Computed values

formula	space group	theory	result
CuMg5Ni4	P4/mmm	r2SCAN	electrons per atom (filled shells, Ni 3d) 9.1; band centre from the Fermi level (filled shells, Ni 3d) -1.63 eV; electrons per atom (filled shells, Cu 3d) 9.9; band centre from the Fermi level (filled shells, Cu 3d) -3.16 eV
Ac2HfRb2S6	C2/m	r2SCAN+SOC	valence spin splitting 0.00 meV; valence spin splitting coefficient α 0.00 eV Å; conduction spin splitting 0.00 meV; conduction spin splitting coefficient α 0.00 eV Å